DFT results

compound; symmetry; system; theory; remark; result
bimolecular gas-phase exchange MoF5 + Si2H6 → MoHF4 + SiH3SiH2F; -; -; ωB97X-D3(BJ); -; "reacting Mo-F bond length in reactant 1 1.81 Å; Mayer bond index for the Mo-F bond that reacts in the first reactant 0.96; Hirshfeld partial charge on the Mo atom of the first reactant 1.08 e; bond distance d(Si–H) (reactant 2, reacting bond) 1.49 Å; MBO(Si–H) for the reacting bond in the second reactant 0.95; net atomic charge of the reacting Si in reactant 2 by Hirshfeld partitioning 0.2 e"
elementary step CH3CH2CH3* + * → CH3CH2CH2* + H* on Al3Ta(110) with Al termination; -; -; r2SCAN+rVV10//rev-vdW-DF2; not checked against measurements; energy of reaction with all species adsorbed separately 0.64 eV
amorphous InGaZnO_x (In/Ga/Zn molar ratio 1/1/4); -; Zn atom (bonded to 4 O at 1.96 to 2.07 Å), no defects, quench #1; r2SCAN; "such values missed their lab check; a learned potential made the glass"; "⁶⁷Zn quadrupolar coupling constant C_Q 30.3 MHz; EFG tensor asymmetry 0.52"
[Hf(C2H4NO2)2(OH)2(H2O)] (solvent: water); -; "pentagonal bipyramidal, singlet, ligand bound by 2 amine N and 2 carboxyl O; ligand, in any protonation state: glycinate"; ωB97M-V/SMD//B3LYP-D4 with no outer waters; -; "partial charge on Hf from IAO population analysis 1.64 e; mean intrinsic atomic orbital charge per glycinate ligand -0.45 e; net IAO charge on the coordinated water molecule 0.20 e; average IAO charge per hydroxide ligand -0.47 e; IAO partial charge of the most positively charged hydrogen atom 0.438 e"
GaEt3 adsorbed on bare β-Ga2O3(010); -; intact molecule, surface coverage 0.73 nm^-2; r2SCAN+rVV10; "not checked against measurements; the surface is metastable, as it has a lower form; at best metastable, as a reacted form is lower in r2SCAN+rVV10"; electronic adsorption energy ΔE_ads, exothermic negative -2.25 eV
non-crystalline SiOCN with 11 atom % H (represented by Si40O40N18C10H14); -; one CO2 molecule, at one cell's bottleneck, in a ring of 8 Si, 1 C, 1 N and 6 O atoms, centred 1.93 Å from the nearest atom of the undisturbed glass, closest contact O to O 2.40 Å; PBE0-D3(BJ) on r2SCAN+rVV10 geometries; "not checked against measurements; the glass is a bond-switching model; for the intact gas, which may also react with the glass"; "percolation barrier for permeation through the glass, measured from the free gas 1.78 eV; overall diffusion barrier along the optimal minimum-energy path (MEP) through the glass, referenced to the lowest-energy site 2.27 eV"
bulk MgCl2; R-3m; etch reaction MgCl2(s) + 2 H2(g) → MgH2(g) + 2 HCl(g); ωB97M-V//r2SCAN+rVV10; only r2SCAN+rVV10 has a lab check's verdict; overall reaction energy per atom removed 6.39 eV
N on O's site in amorphous In-Ga-Zn oxide (In:Ga:Zn = 5:1:3); -; at an O site originally bonded to In at 2.07 Å, Zn at 2.15 Å, In at 2.23 Å, In at 2.34 Å, Fermi level at the conduction band minimum, against ½N2 and ½O2; DD-PBE0; "a learned potential made the glass; not checked against measurements, and a related check on crystals missed; a single hole may be bound too weakly; one site in one model; may include the glass's own relaxation"; E_form, charge state 0 4.47 eV
the Σ5 (210)[001] symmetric tilt grain boundary in rock-salt MgO; -; -; PBEsol; not checked against measurements; grain boundary energy 1.482 J/m2
O-site vacancy in the amorphous phase of InGaZnO4; -; averaged over sites; HSE06 (relaxed in HSE06); "a learned potential made the glass; probably too shallow; leaves out levels buried in the valence band, so may be too shallow; some of its traps are shallow in r2SCAN, and may ionise in a larger cell"; position of the filled Kohn-Sham defect state relative to the CBM, q = 0 -1.36 eV
AlH3F(a) → AlH2F(a) + H(a) on the Ru(0001) facet; -; -; optB88-vdW//rev-vdW-DF2; this method puts whole depositions too far uphill; energy of reaction with all species adsorbed separately 0.03 eV
anatase TiO2(101) following replacement of oxygen by bromine on the bare surface, 1.7 O/nm² removed and 2 Br added per O; -; A = 1.16 nm² per surface cell; r2SCAN+rVV10; -; "VBM of the upper half of the slab vs. vacuum -7.49 eV; vacuum-referenced CBM projected on the upper half of the slab -5.71 eV"
amorphous In-Ga-Zn oxide (In:Ga:Zn = 2:1:1); -; "O atom (bonded to 3 In and 1 Ga; 2.45 Å from the defect) at an O vacancy (charge 0; the missing O was bonded to 3 In; nearest metals In at 1.7 Å, In at 1.9 Å, In at 2.3 Å, In at 3.1 Å and Ga at 3.3 Å)"; HSE06 on r2SCAN geometries; "such values missed their lab check; a learned potential made the glass"; C_Q(¹⁷O) 2.63 MHz
bromellite (BeO); -; Mg_Be, defect charge q = 0, orientation-averaged; r2SCAN + T-matrix and Boltzmann transport; this method missed its lab check; "phonon thermal conductivity at room temperature and a defect density of 1 × 10¹⁷ cm⁻³ 353 W m-1 K-1; kL (300 K, defect conc. 1e18 cm⁻³) 350 W m-1 K-1; κph (T = 300 K, n_def = 1 × 10¹⁹ cm⁻³) 321 W m-1 K-1; kph (300 K, defect conc. 1e20 cm⁻³) 199 W m-1 K-1; κph (T = 300 K, n_def = 1 × 10²¹ cm⁻³) 71.2 W m-1 K-1"
antipolar orthorhombic (Pbca) ZrO2 doped with 6.25 cat.% Ge; -; film constrained in plane to the (001) net of the polar phase, biaxially strained by +2%, own lowest-energy orientation, alloy modeled by one Zr30Ge2O64 SQS; LDA; not checked against measurements; "smallest pseudocubic lattice constant 4.881 Å; intermediate edge length of the pseudocubic cell 5.098 Å; longest pseudocubic lattice parameter 5.333 Å"
gas-phase reaction HfBr4 → HfBr3 + Br; -; -; a collision-limit estimate on ωB97M(2)//PBE0-D3(BJ); not checked against measurements; "maximum possible log10 k∞ at 200 °C, k∞ in s⁻¹ -30.8; maximum possible log10 k∞ at 300 °C, k∞ in s⁻¹ -22.3; maximum possible log10 k∞ at 400 °C, k∞ in s⁻¹ -16.4"
wurtzite AlN; -; Si_N, charge +2, spin 3/2, about C3v symmetry, nucleus: Al with 4 N at 1.86 to 1.90 Å, 4.9 Å from the atom with the most spin, mean of 6 alike; HSE06; the isotropic part lacks core polarization; "a_iso(²⁷Al) 2.24 MHz; ²⁷Al anisotropic hyperfine constant b (A∥ = a + 2b) 0.58 MHz"
NiScB4; Pbam, no. 55; r2SCAN cell and atomic positions, with b > a > c; HSE06 + Boltzmann transport with a constant mean free path; not checked against measurements; "relative resistivity change in a transverse magnetic field (orbital effect, averaged over three axes, B times mean free path of 100 T nm) 2.1 %; relative resistivity change in a transverse magnetic field (orbital effect, averaged over three axes, B times mean free path of 1000 T nm) 51 %; longitudinal orbital magnetoresistance Δρ/ρ at Bℓ = 100 T nm, averaged over three axes 1.2 %; longitudinal orbital magnetoresistance Δρ/ρ at Bℓ = 1000 T nm, averaged over three axes 22 %"
gaseous TaH2F2; -; name: difluorodihydridotantalum; CCSD(T)//ωB97X-D3(BJ); not checked against measurements; "vertical ionization energy 8.33 eV; IE_ad 8.07 eV; vertical electron affinity 0.35 eV"
single Co adatom on the Mo(110) surface; -; -; r2SCAN+rVV10; "this method missed its lab check on metal adatoms; functionals disagree on its spin"; Ead, free-atom reference (negative for exothermic adsorption) -4.222 eV
gaseous MoCl3(OEt); -; name: trichloro(ethoxo)molybdenum; ωB97M-V//ωB97X-D3(BJ); -; "positive-ion energy change on relaxing from the neutral's geometry -0.41 eV; anion relaxation energy (E_relaxed − E_neutral geometry) -1.00 eV"
Si(100)-(2×1), with one H on each dimer atom; -; "etch step (*Si)SiH3 → *SiH + SiH2(g) (SiH2 leaving; once the site has reacted with 2 H2), 1.18 nm² cell"; r2SCAN+rVV10; the saddle covers only part of the step; "change in the slab's outward dipole per simulation cell on going from the unreacted surface to the saddle point -0.01 e Å; net charge on the reacting H atom at the transition state from Hirshfeld population analysis -0.04 e"
a-Si3N4 with an areal density of 4.3 per nm² for NH2 and 4.3 per nm² for NH; -; "reaction [C7H5O2]* + Ru(EtCp)2 → EtCp* + [C7H5O2]Ru(EtCp) (Ru(EtCp)2 = bis(ethylcyclopentadienyl)ruthenium) at a full inhibitor layer of benzoic acid (bound by PhCOOH + NH2* → C7H5O2* + NH3; 4.3 per nm²), 1.16 nm² supercell, gas pressure 10 Pa"; transition-state theory on rev-vdW-DF2//r2SCAN+rVV10; "not checked against measurements; from a constrained structure, not a true saddle; its edge-sharing tetrahedra may be unusually reactive; one patch of a glass that a learned potential made; the final products' energy is unknown; the slab has a lower form; with estimated vibrations"; "log10 of the net turnover frequency in s⁻¹ at 150 °C, neglecting competing reactions -123.3; log10 of the net turnover frequency in s⁻¹ at 250 °C, neglecting competing reactions -100.0; log10 of the net turnover frequency in s⁻¹ at 350 °C, neglecting competing reactions -84.2"
amorphous phase of Si4O5N2; -; one CH4 molecule, saddle-point configuration at one model cell's migration bottleneck, inside a ring containing 8 Si, 3 N and 5 O, centre 1.9 Å from the nearest atom of the guest-free glass, minimum guest–host distance 2.10 Å (H–O); r2SCAN+rVV10; a learned potential made the glass; "harmonic vibrational frequency of the guest's highest mode with the glass atoms frozen 3450 cm^-1; 2nd largest harmonic wavenumber of the guest species with the host immobilized 3200 cm^-1; 3rd highest guest harmonic frequency in the frozen-host approximation 3140 cm^-1; 4th highest harmonic frequency from the guest-only partial Hessian 3050 cm^-1; 5th highest harmonic frequency from the guest-only partial Hessian 1550 cm^-1; 6th highest harmonic frequency from the guest-only partial Hessian 1540 cm^-1"
Si(001)-(2×1), bare except at the reaction site; -; reaction H* + H* → H2(g) (recombinative desorption) at neighbouring atoms of two dimers in one row (Ge-H and Ge-H), lateral cell area of 2.36 nm²; r2SCAN+rVV10; "this method missed its lab check on barriers; a state with two lone dangling bonds may have a lower, spin-polarized form"; "forward reaction barrier, Ea,fwd 1.64 eV; activation energy of the reverse reaction starting from the adsorbed products 0.49 eV"
added fluorine atom in amorphous TiN; -; mean across simulation boxes, uncorrected for zero-point motion; RPBE on rescaled r2SCAN geometries; "not checked against measurements; a cell of the glass isn't fully settled; a most stable site has a host atom moved to another place, and a lower one may have been missed; for H in metallic glasses such barriers are mostly above the measured ones; a learned potential made the glass"; diffusion activation energy ED 2.79 eV
atomic O adsorbed on Ir(111), with a quarter layer of O in fcc hollows (2×2); -; θ = 0.98 nm⁻²; r2SCAN+rVV10; -; "surface deformation energy 0.18 eV; adsorbate-surface interaction energy E_int at the adsorbed geometry -4.69 eV; E_ads,nl (nonlocal dispersion part of the adsorption energy) -0.13 eV; adsorption-induced change in zero-point energy 0.08 eV; largest harmonic wavenumber of the adsorbed species 533 cm^-1"
amorphous In-Zn oxide (In:Zn = 2:1); -; "O atom (bonded to 4 In; 2.97 Å from the defect) at interstitial H (charge -1; as H on metal; nearest metals In at 1.8 Å, In at 2.1 Å, In at 2.7 Å, Zn at 3.1 Å and Zn at 3.4 Å)"; LAK on r2SCAN geometries; "such values missed their lab check; a learned potential made the glass; usually not the lowest form at this charge"; C_Q(¹⁷O) -1.76 MHz
TiSi2(001) (Strukturbericht C54, clean surface); -; "surface Ti atom (bonded to 7 Si, and to F of the adsorbate; level with the adsorbate-free surface's top heavy atom) beside intact adsorbed SiF4, θ = 0.64 nm⁻²"; r2SCAN+rVV10; "the thin slab distorts; the surface is metastable, as it has a lower form; a bond of the surface opens"; "smallest bond length d(Ti–Si) 2.58 Å; maximum Ti–Si bond length 2.88 Å; Ti–F bond length to the adsorbate 2.02 Å"
dissociative electron attachment to gas-phase CHF2CF2 yielding F⁻ and C2HF3; -; parent molecule: 1,1,2,2-tetrafluoroethyl radical; CCSD(T)//ωB97X-D3(BJ); not checked against measurements; thermochemical onset at 0 K -0.85 eV
missing O atom near the interface of amorphous HfO2 with amorphous InGaZnO4; -; 2.6 Å into the amorphous InGaZnO4 from interface 2, total charge +1, reaction: H in the O vacancy → the vacancy + H on a nearby anion; r2SCAN + transition-state theory with a kT/h prefactor; "one path at one site in one model; not checked against measurements"; "decadic logarithm of the forward rate constant in 1/s, corrected for zero-point energy, at 125 °C -6.8; decadic logarithm of the forward rate constant in 1/s, corrected for zero-point energy, at 400 °C 1.5; log10 of the reverse-reaction rate per second with zero-point vibrational energy correction, 125 °C -2.5; log10 of the reverse-reaction rate per second with zero-point vibrational energy correction, 400 °C 4.0"
TiN(100) (clean surface); -; "reaction MoOCl4 → MoOCl3* + Cl* at a full inhibitor layer of butanal (bound by butanal → C4H7O* + ½ H2; 5.6 per nm²), less one molecule per cell,, 1.78 nm² supercell, gas pressure 10 Pa"; transition-state theory on r2SCAN+rVV10; "not checked against measurements; from a constrained structure, not a true saddle; with estimated vibrations"; log10 of the reaction probability at 400 °C 0.0